InGaZnO$_4$ in P2/m, S$_{\mathrm{O}}$ center, Ga and Zn ordered in rows, charge +3, spin 1/2, on the O site with 3 In and 1 Zn at a mean 2.12 Å, about C1 symmetry | DD-PBE0 on HSE06 geometries (remark: this charge is never the stable one) | total spin population on the Ga atoms 0.00 electrons | total spin population on the In atoms 0.01 electrons | total spin population on the O atoms 0.46 electrons | total spin population on the S atoms 0.48 electrons | total spin population on the Zn atoms 0.04 electrons
wurtzite GaN, N$_{\mathrm{i}}$–H$_{\mathrm{i}}$ complex, q = +1, S = 1/2, approximately C1 symmetry | DD-PBE0 on HSE06 geometries | total spin population on the Ga atoms 0.05 electrons | total spin population on the H atoms 0.01 electrons | total spin population on the N atoms 0.94 electrons